As$_4$Ba$_8$H$_2$O (I4/mmm), uniaxial [001] strain of +0.5%
functional: SevenNet-0 (machine-learned potential)
energy difference ΔE with respect to the unstrained lattice: 0.127 meV atom⁻¹
longitudinal stress in uniaxial tension (+) or compression (−): 0.258 GPa

ferroelectric LiNbO$_3$, +2.4% [11$\bar{2}$0] uniaxial strain, lateral dimensions fixed
functional: PBE
energy difference ΔE with respect to the unstrained lattice: 3.338 meV atom⁻¹
longitudinal stress in uniaxial tension (+) or compression (−): 3.925 GPa

CGeSi$_2$ (Pmn2$_1$), shear strain of +2.4% between the [001] and [010] directions
functional: MACE-MPA-0 (machine-learned potential)
remark: doubtful: it relaxed to a cell whose proportions differ from the given one's by over 8%
energy difference ΔE with respect to the unstrained lattice: 1.680 meV atom⁻¹
τ: 1.528 GPa

Ag$_2$Cu$_7$NiPt$_2$ (Pmm2), under biaxial strain of +2% in the (001) plane, other dimensions fixed
functional: SevenNet-l3i5 (machine-learned potential)
energy difference ΔE with respect to the unstrained lattice: 10.61 meV atom⁻¹
avg. in-plane stress (+ = tension): 5.965 GPa

ordered PbS$_{0.5}$Se$_{0.5}$, 2D slab, uniaxial strain of +1% in the sheet plane, transverse to the shortest primitive vector
functional: PBEsol
remark: doubtful
energy difference ΔE with respect to the unstrained lattice: 0.517 meV atom⁻¹
in-plane uniaxial stress (+ tensile, − compressive): 0.324 N/m

LaMnSi2 (Cmcm), -3% biaxial strain in the (100) plane
functional: PBEsol
remark: doubtful
energy difference ΔE with respect to the unstrained lattice: 21.25 meV atom⁻¹

β-Ga2O3 (C2/m), +3% uniaxial strain along [010]
functional: GFN1-xTB (tight binding)
energy difference ΔE with respect to the unstrained lattice: 4.403 meV atom⁻¹
longitudinal stress in uniaxial tension (+) or compression (−): 4.074 GPa

Mn2Ni4InSb (R-3m), +1% biaxial strain in the (0001) plane
functional: PET-OMat-S (machine-learned potential)
energy difference ΔE with respect to the unstrained lattice: 2.247 meV atom⁻¹
avg. in-plane stress (+ = tension): 2.575 GPa

ordered AlAs$_{0.5}$Sb$_{0.5}$ (R3m), under biaxial strain of +2.4% in the (10$\bar{1}$0) plane, other dimensions fixed
functional: revPBE+D3(BJ)
energy difference ΔE with respect to the unstrained lattice: 13.73 meV atom⁻¹
avg. in-plane stress (+ = tension): 3.449 GPa

In₂GaAlN₄ (#6), +3% (010) biaxial strain
functional: PBE
energy difference ΔE with respect to the unstrained lattice: 22.20 meV atom⁻¹
avg. in-plane stress (+ = tension): 8.620 GPa

BN (Fmm2), (010) biaxial strain, ε = -3.6%
functional: optB88-vdW
energy difference ΔE with respect to the unstrained lattice: 87.59 meV atom⁻¹
avg. in-plane stress (+ = tension): -47.45 GPa

GeLi$_2$S$_3$ (Cc), shear strain of +3.38% between the [001] and [010] directions
functional: PBE
energy difference ΔE with respect to the unstrained lattice: 1.719 meV atom⁻¹
τ: 0.784 GPa

AlIn$_2$N$_3$ (Cmc2$_1$), under biaxial strain of -2.4% in the (100) plane, other dimensions fixed
functional: PET-OMat-S (machine-learned potential)
energy difference ΔE with respect to the unstrained lattice: 17.28 meV atom⁻¹
avg. in-plane stress (+ = tension): -8.633 GPa

Al2NP (P3m1), -0.75% biaxial strain in the (0001) plane
functional: PBE
energy difference ΔE with respect to the unstrained lattice: 1.376 meV atom⁻¹
avg. in-plane stress (+ = tension): -1.770 GPa

InN$_8$ScY$_6$ (C2/m), shear strain of +3.6% between the [001] and [010] directions
functional: SevenNet-l3i5+D3(BJ) (machine-learned potential)
energy difference ΔE with respect to the unstrained lattice: 5.636 meV atom⁻¹
τ: 3.614 GPa

AuPdSn$_8$ (C222), (001) biaxial strain, ε = -2%
functional: PET-OMAD-S (machine-learned potential)
energy difference ΔE with respect to the unstrained lattice: 5.946 meV atom⁻¹
avg. in-plane stress (+ = tension): -2.043 GPa